OH-terminated α-cristobalite SiO2(101) with 4.9 single Si-OH groups per nm², band of the rock of CH3 bonded to N (the lower in wavenumber of 2 such; 4 modes per cell) at the reacting site after the step O-H* + Hf(NEtMe)4 → O-Hf(NEtMe)3* + HNEtMe, 1.6 nm² cell; r2SCAN+rVV10 (remark: the product may have lower forms); proportion of the band due to the named motion 57 %